Formula; Symmetry; Method; Remark; Formation energy [eV per atom]
Y6In2GaP3; C2/m; LDA; doubtful: it includes the strain energy of another functional's geometry; -1.07
ordered Hf0.2Ti0.8S0.8Se1.2; P3m1, no. 156; LDA; doubtful: it includes the strain energy of another functional's geometry; -1.28
Sn3SeTe2; C2/c, no. 15; PET-OMat-S (machine-learned potential); -; -0.33
TiRhCuPb; F-43m; r²SCAN; -; -0.20